* P substituting for Si at the Σ11 (113)[1-10] symmetric tilt grain boundary in fluorite CoSi2, one solute atom per 0.94 nm²: r2SCAN (remark: not checked against measurements) energy change on moving the solute from a substitutional site in bulk CoSi₂ to the most stable segregation site -0.26 eV
* Cu substituting for Co at the coincidence interface of Si-terminated CoSi2(111) with N-terminated WC-type TaN(0001), one solute atom per 0.86 nm², matched at 7:12 surface cells, rotated by 10.9°, TaN strained by -2.2% and -2.2%: RPBE (remark: not checked against measurements; an idealized interface, with no sites tried inside the TaN; a lower structure may exist; the clean interface may be only metastable) energy change on moving the solute from a substitutional site in bulk CoSi₂ to the most stable segregation site -0.31 eV
* Si substituting for Co at the coincidence interface of Si-terminated CoSi2(111) with two sheets of graphene, one antisite atom per 1.10 nm², matched at 3:7 surface cells, rotated by 10.9°, graphene strained by 0.1% and 0.1%: r2SCAN+rVV10 (remark: not checked against measurements; an idealized interface, with no sites tried inside the graphene) energy change on moving the solute from a substitutional site in bulk CoSi₂ to the most stable segregation site -1.33 eV
* Si substituting for Co at the coincidence interface of Si-terminated CoSi2(111) with β-Si3N4(0001), one antisite atom per 0.49 nm², matched at 4:1 surface cells, rotated by 0°, Si3N4 strained by -1.2% and -1.2%: r2SCAN (remark: not checked against measurements; an idealized interface, with no sites tried inside the Si3N4) energy change on moving the solute from a substitutional site in bulk CoSi₂ to the most stable segregation site -0.92 eV
* Co substituting for Si at the coincidence interface of Si-terminated CoSi2(111) with Ru(0001), one antisite atom per 0.86 nm², matched at 7:13 surface cells, rotated by 5.2°, Ru strained by 2% and 2%: r2SCAN (remark: not checked against measurements; an idealized interface, with no sites tried inside the Ru; the antisite atom relaxes over 1 Å off that site) energy change on moving the solute from a substitutional site in bulk CoSi₂ to the most stable segregation site -0.16 eV
* Cl substituting for Si at the coincidence interface of Si-terminated CoSi2(111) with N-terminated wurtzite AlN(000-1), substituting for Si 1.0 Å from the interface plane, one solute atom per 1.10 nm², matched at 9:13 surface cells, rotated by 13.9°, AlN strained by 0.7% and 0.7%: r2SCAN (remark: not checked against measurements; an idealized interface, with no sites tried inside the AlN; may not be fully relaxed) energy change on moving the solute from a substitutional site in bulk CoSi₂ to the segregation site -1.33 eV
* S_Si substitutional defect at the coincidence interface formed by the Si-terminated (111) surfaces of CoSi₂ and zinc-blende SiC, substituting on the most open Si site, one solute atom per 1.10 nm², matched at 9:13 surface cells, rotated by 13.9°, SiC strained by 1.5% and 1.5%: r2SCAN (remark: not checked against measurements; an idealized interface, with no sites tried inside the SiC) energy change on moving the solute from a substitutional site in bulk CoSi₂ to the segregation site -1.26 eV
* S substituting for Si at the coincidence interface of Si-terminated CoSi2(111) with bcc Ta(110), one solute atom per 1.22 nm², matched at 5:8 surface cells, rotated by 24.7°, Ta strained by 0.5% and -1.5%: PBEsol (remark: not checked against measurements; an idealized interface, with no sites tried inside the Ta) energy change on moving the solute from a substitutional site in bulk CoSi₂ to the most stable segregation site -0.91 eV
* arsenic substituted for silicon at the coincidence interface between silicon-terminated CoSi₂(111) and titanium (0001), one solute atom per 0.86 nm², matched at 7:12 surface cells, rotated by 10.9°, Ti strained by -2.2% and -2.2%: RPBE (remark: not checked against measurements; an idealized interface, with no sites tried inside the Ti; the partner has distorted; the interface was relaxed in a higher electronic state) energy change on moving the solute from a substitutional site in bulk CoSi₂ to the most stable segregation site -0.61 eV